ωB97M-V/SMD//B3LYP-D4 predicts that the third transition state in the aqueous cleavage of the In-O bond of In(OH)2(H2O)-OSn(OH)3 (a cluster model of an oxide of In, Ga, Zn or Sn, such as IGZO or ITO) by H2O2 (keeping its O-O bond) (3 further explicit waters, etchant at 1 mol/L, a path on which the metal first binds the new group; at this point: In-O breaks) has a In-O Wiberg bond order (bond to the leaving group) of 0.09, an intrinsic atomic orbital charge on the central In of 1.59 e and an intrinsic atomic orbital charge on the leaving O of -0.89 e.
ωB97M-V/SMD//B3LYP-D4 gives the second intermediate in the aqueous cleavage of the In-O bond of In(OH)2(H2O)-OGa(OH)2(H2O) (a cluster model of an oxide of In, Ga, Zn or Sn, such as IGZO or ITO) by H3PO4 (3 further explicit waters, etchant at 1 mol/L, a path on which the metal first binds the new group; at this point: with the bond whole and a new group other than water on the metal) a In-O Wiberg bond order (bond to the leaving group) of 0.37, an intrinsic atomic orbital charge on the central In of 1.61 e and an intrinsic atomic orbital charge on the leaving O of -0.87 e.
ωB97M-V/SMD//B3LYP-D4 gives the intermediate in the aqueous cleavage of the In-O bond of In(OH)2(H2O)-OIn(OH)2(H2O) (a cluster model of In2O3) by HF (3 further explicit waters, etchant at 1 mol/L, a path on which the metal first binds the new group; at this point: with the bond whole and a new group other than water on the metal) a In-O Wiberg bond order (bond to the leaving group) of 0.32, an intrinsic atomic orbital charge on the central In of 1.59 e, an intrinsic atomic orbital charge on the leaving O of -0.91 e and a In-F Wiberg bond order (new bond) of 0.42.
ωB97M-V/SMD//B3LYP-D4 predicts that the third transition state in the aqueous cleavage of the In-O bond of [In(OH)3-OSi(OH)3]⁻ (a cluster model of a silicate of In) by HF (3 further explicit waters, etchant at 1 mol/L, a path on which the metal first binds the new group; at this point: In-O breaks) has a In-O Wiberg bond order (bond to the leaving group) of 0.04, an intrinsic atomic orbital charge on the central In of 1.64 e and an intrinsic atomic orbital charge on the leaving O of -0.92 e.
ωB97M-V/SMD//B3LYP-D4 gives the first transition state in the aqueous cleavage of the In-O bond of In(OH)F(H2O)-OIn(OH)2(H2O) (a cluster model of In2O3) by H3PO4 (3 further explicit waters, etchant at 1 mol/L, a path on which the metal first binds the new group; at this point: In-O forms) a In-O Wiberg bond order (bond to the leaving group) of 0.39, an intrinsic atomic orbital charge on the central In of 1.65 e, an intrinsic atomic orbital charge on the leaving O of -0.89 e and a In-O Wiberg bond order (forming bond) of 0.09.
ωB97M-V/SMD//B3LYP-D4 predicts that the first intermediate in the aqueous cleavage of the In-O bond of [In(OH)3-OSi(OH)3]⁻ (a cluster model of a silicate of In) by H2O2 (keeping its O-O bond) (3 further explicit waters, etchant at 1 mol/L, a path on which the metal first binds the new group; at this point: with the bond whole and a new group other than water on the metal) has a In-O Wiberg bond order (bond to the leaving group) of 0.44, an intrinsic atomic orbital charge on the central In of 1.57 e and an intrinsic atomic orbital charge on the leaving O of -1.05 e.
ωB97M-V/SMD//B3LYP-D4 predicts that the second transition state in the aqueous cleavage of the In-O bond of In(OH)2(H2O)-OGa(OH)2(H2O) (a cluster model of an oxide of In, Ga, Zn or Sn, such as IGZO or ITO) by HF with H3O⁺ (3 further explicit waters, etchant at 1 mol/L, its parts already together, a path on which the metal first binds the new group; at this point: In-O breaks) has a In-O Wiberg bond order (bond to the leaving group) of 0.08, an intrinsic atomic orbital charge on the central In of 1.70 e and an intrinsic atomic orbital charge on the leaving O of -0.88 e.
ωB97M-V/SMD//B3LYP-D4 predicts that the first intermediate in the aqueous cleavage of the In-O bond of In(OH)2(H2O)-OZn(OH)(H2O)2 (a cluster model of an oxide of In, Ga, Zn or Sn, such as IGZO or ITO) by H2O2 (keeping its O-O bond) (3 further explicit waters, etchant at 1 mol/L, a path on which the metal first binds the new group; at this point: with the bond whole and a new group other than water on the metal) has a In-O Wiberg bond order (bond to the leaving group) of 0.40, an intrinsic atomic orbital charge on the central In of 1.56 e and an intrinsic atomic orbital charge on the leaving O of -1.01 e.
ωB97M-V/SMD//B3LYP-D4 predicts that the second transition state in the aqueous cleavage of the In-O bond of [In(OH)3-OSi(OH)3]⁻ (a cluster model of a silicate of In) by HF (3 further explicit waters, etchant at 1 mol/L, a path on which the metal first binds the new group; at this point: 2 H transfers) has a In-O Wiberg bond order (bond to the leaving group) of 0.30, an intrinsic atomic orbital charge on the central In of 1.59 e and an intrinsic atomic orbital charge on the leaving O of -1.01 e.
ωB97M-V/SMD//B3LYP-D4 predicts that the third activated complex of the reaction in which H2SO4 splits the indium–oxygen bond of In(OH)2(H2O)-OIn(OH)2(H2O) (a cluster mimicking In2O3) in aqueous solution (3 further explicit waters, etchant at 1 mol/L, its parts already together, a path on which the metal first binds the new group; at this point: In-O breaks) has a In-O Wiberg bond order (bond to the leaving group) of 0.04, an intrinsic atomic orbital charge on the central In of 1.59 e and an intrinsic atomic orbital charge on the leaving O of -0.75 e.
ωB97M-V/SMD//B3LYP-D4 predicts that the first intermediate in the aqueous cleavage of the In-O bond of In(OH)2(H2O)-OGa(OH)2(H2O) (a cluster model of an oxide of In, Ga, Zn or Sn, such as IGZO or ITO) by H3PO4 (3 further explicit waters, etchant at 1 mol/L, a path on which the metal first binds the new group; at this point: with the bond whole and a new group other than water on the metal) has a In-O Wiberg bond order (bond to the leaving group) of 0.38, an intrinsic atomic orbital charge on the central In of 1.60 e and an intrinsic atomic orbital charge on the leaving O of -0.86 e.
ωB97M-V/SMD//B3LYP-D4 predicts that the first intermediate in the cleavage of the In–O bond of the In2O3 cluster model In(OH)2(H2O)-OIn(OH)2(H2O) by H3PO4 in aqueous solution (3 further explicit waters, etchant at 1 mol/L, a path on which the metal first binds the new group; at this point: with the bond whole and a new group other than water on the metal) has a In-O Wiberg bond order (bond to the leaving group) of 0.39, an intrinsic atomic orbital charge on the central In of 1.60 e and an intrinsic atomic orbital charge on the leaving O of -0.91 e.
ωB97M-V/SMD//B3LYP-D4 predicts that the third transition state in the aqueous cleavage of the In-O bond of In(OH)2(H2O)-OSi(OH)3 (a cluster model of a silicate of In) by F⁻ (3 further explicit waters, etchant at 1 mol/L, a path on which the metal first binds the new group; at this point: In-O breaks) has a In-O Wiberg bond order (bond to the leaving group) of 0.06, an intrinsic atomic orbital charge on the central In of 1.63 e and an intrinsic atomic orbital charge on the leaving O of -0.91 e.
ωB97M-V/SMD//B3LYP-D4 predicts that the 2nd TS of In-O scission in In2O3 wet etching (etchant HCl, water solvent, cluster model InF2(H2O)-OIn(OH)2(H2O)) (3 further explicit waters, etchant at 1 mol/L, its parts already together, a path on which the metal first binds the new group; at this point: In-O breaks) has a In-O Wiberg bond order (bond to the leaving group) of 0.07, an intrinsic atomic orbital charge on the central In of 1.51 e and an intrinsic atomic orbital charge on the leaving O of -0.91 e.
ωB97M-V/SMD//B3LYP-D4 gives the transition state in the aqueous cleavage of the In-O bond of InF2(H2O)-OIn(OH)2(H2O) (a cluster model of In2O3) by OH⁻ (3 further explicit waters, etchant at 1 mol/L, hydrolysis; at this point: In-O breaks) a In-O Wiberg bond order (bond to the leaving group) of 0.07, an intrinsic atomic orbital charge on the central In of 1.64 e and an intrinsic atomic orbital charge on the leaving O of -0.92 e.
ωB97M-V/SMD//B3LYP-D4 predicts that the transition state in the aqueous cleavage of the In-O bond of In(OH)2(H2O)-OZn(OH)(H2O)2 (a cluster model of an oxide of In, Ga, Zn or Sn, such as IGZO or ITO) by water (3 further explicit waters, in pure water, hydrolysis; at this point: In-O breaks) has a In-O Wiberg bond order (bond to the leaving group) of 0.10, an intrinsic atomic orbital charge on the central In of 1.57 e and an intrinsic atomic orbital charge on the leaving O of -1.06 e.
ωB97M-V/SMD//B3LYP-D4 predicts that the fourth transition state in the aqueous cleavage of the In-O bond of In(OH)2(H2O)-OZn(OH)(H2O)2 (a cluster model of an oxide of In, Ga, Zn or Sn, such as IGZO or ITO) by HF2⁻ (3 further explicit waters, etchant at 1 mol/L, a path on which the metal first binds the new group; at this point: In-O breaks) has a In-O Wiberg bond order (bond to the leaving group) of 0.05, an intrinsic atomic orbital charge on the central In of 1.60 e and an intrinsic atomic orbital charge on the leaving O of -0.86 e.
ωB97M-V/SMD//B3LYP-D4 predicts that the third transition state in the aqueous cleavage of the In-O bond of In(OH)2(H2O)-OZn(OH)(H2O)2 (a cluster model of an oxide of In, Ga, Zn or Sn, such as IGZO or ITO) by HCl (3 further explicit waters, etchant at 1 mol/L, its parts already together, a path on which the metal first binds the new group; at this point: In-O breaks) has a In-O Wiberg bond order (bond to the leaving group) of 0.06, an intrinsic atomic orbital charge on the central In of 1.48 e and an intrinsic atomic orbital charge on the leaving O of -0.84 e.